DFT results

We ran MACE-MPA-0 (machine-learned potential) on monoclinic TaNSe (P2_1/c) and found that its bulk modulus K is 124 GPa.

We ran PET-OMAD-S (machine-learned potential) on monoclinic WMoP2As2 (Cm) and found that its bulk modulus K is 169 GPa.

When orthorhombic InGaNSb (Pmm2) is calculated with PET-OMat-S (machine-learned potential), the bulk modulus K is 60 GPa.

When GeO2 (Pa-3) is calculated with rigid-ion Morse (force field), the bulk modulus K is 297 GPa. Experimentally, GeO2 (amorphous) has a bulk modulus of 24 GPa (adiabatic).